First-principles data

rock-salt MgSe [Fm-3m] by SOGGA11-X (remark: doubtful: it includes the strain energy of another functional's geometry) => total energy with respect to the NiAs structure type -4.67 meV/atom